## Be2SiON2 (space group I-4m2), compare: mixture
BEEF-vdW against the same mixture results
BEEF-vdW decomposition energy ΔEd (compound minus competing-phase mixture): 26 meV per atom

## La3Cr2N6 (space group I4/mmm), compare: mixture
BEEF-vdW against the same mixture results
BEEF-vdW decomposition energy ΔEd (compound minus competing-phase mixture): 69 meV per atom

## Al2Si2O7 (space group P-31m), compare: mixture
BEEF-vdW against the same mixture results
BEEF-vdW decomposition energy ΔEd (compound minus competing-phase mixture): 28 meV per atom

## Hf2CO2 (space group R-3m), compare: mixture
BEEF-vdW against the same mixture results
BEEF-vdW decomposition energy ΔEd (compound minus competing-phase mixture): 190 meV per atom

## ThOs3B2 (space group P6/mmm), compare: mixture
BEEF-vdW against the same mixture results
BEEF-vdW decomposition energy ΔEd (compound minus competing-phase mixture): 47 meV per atom

## Li2SiTeO6 (space group R3), compare: mixture
BEEF-vdW against the same mixture results
BEEF-vdW decomposition energy ΔEd (compound minus competing-phase mixture): 65 meV per atom

## LiBe5H11 (space group C222_1), compare: mixture
BEEF-vdW against the same mixture results
BEEF-vdW decomposition energy ΔEd (compound minus competing-phase mixture): 12 meV per atom

## Ta2NiB2 (space group P4/mbm), compare: mixture
BEEF-vdW against the same mixture results
BEEF-vdW decomposition energy ΔEd (compound minus competing-phase mixture): 49 meV per atom

## MgVS2 (space group R-3m), compare: mixture
BEEF-vdW against the same mixture results
BEEF-vdW decomposition energy ΔEd (compound minus competing-phase mixture): 84 meV per atom

## CsRh4Zn2P2 (space group P4/mmm), compare: mixture
BEEF-vdW against the same mixture results
BEEF-vdW decomposition energy ΔEd (compound minus competing-phase mixture): 30 meV per atom